Q: What does PET-OMat-S (machine-learned potential) give for trigonal ordered Ga₀.₅Sc₀.₅N (P3m1)?
A: The E_form is -1.0 eV atom⁻¹.

Task: estimate the SCAN result for hexagonal NbP (P-6m2) (under biaxial strain of -0.75% in the (10-10) plane).
Answer: cell volume per atom 16 Å³ per atom

Task: estimate the MACE-MPA-0 (machine-learned potential) result for cubic AgZr₂ (Fd-3m).
Answer: relative energy vs. the Cmmm polymorph 10.95 meV/atom

Task: estimate the DFT (PBEsol) result for scheelite-type KRuO₄ (under biaxial strain of +1.5% in the (110) plane).
Answer: net magnetic moment μ 0.2 Bohr magnetons per atom

Q: What does PET-OMat-S (machine-learned potential) give for hexagonal MoGe₂C₃ (P6₃mc)?
A: The E_form is 0.5 eV atom⁻¹.

Q: What does DFT (PBEsol) give for cubic ThPt₂ (Fd-3m)?
A: The polycrystalline Poisson's ratio ν (Hill average) is 0.326, the vL (polycrystal) is 4.073 km s⁻¹, the polycrystalline shear wave velocity is 2.071 km s⁻¹ and the elastic Debye temperature θD is 257.7 K.

Task: estimate the DFT-LDA result for orthorhombic TiGe₃O₈ (Immm) (remark: doubtful).
Answer: me* 0.50 m₀

Task: estimate the DFT (PBE) result for orthorhombic SnGe₂O₆ (C222) (at 8 gigapascals) (remark: doubtful).
Answer: harmonic average of the effective mass of holes over crystal directions 1.739 m₀

Task: estimate the DFT (PBE) result for hexagonal ordered Ta₀.₅Nb₀.₅C (P-6).
Answer: cell volume per atom 12 Å³ per atom

Task: estimate the Stillinger-Weber (force field) result for Hg5Se4Te (I-4m2) (-3% uniaxial strain along [001], other dimensions held).
Answer: elastic strain energy 5.599 meV/atom and uniaxial normal stress (compression negative) -2.086 GPa

Q: What does DFT (PBEsol) give for LiBiO3 (R-3c) (-3% biaxial strain in the (0001) plane)?
A: The cell parameter a is 5.242 angstrom, the lattice parameter c is 14.65 angstrom, the ρ_calc is 7.541 g/cc, the avg. NN distance rNN is 1.893 angstrom, the shortest Li nearest-neighbour distance is 1.842 angstrom and the longest Li–neighbour distance in the first coordination sphere is 1.842 angstrom.

Q: What does WC give for rhombohedral CoNiCu₄ (R-3m)?
A: The electronic DOS in a window of about ±0.2 eV centered on the Fermi energy is 1.216 states/eV per atom, the near-EF spin polarization is -55.98 % and the maximum local spin moment is 1.517 Bohr magnetons.